Calculated properties

Q: What does HSE06 hybrid DFT give for tetragonal MnRh5In4 (space group P4/mmm)?
A: The net moment is 0.49 μB per atom.

Task: estimate the DFT (PBEsol) result for orthorhombic Mo3PbO8 (space group Immm).
Answer: net moment 0.17 μB per atom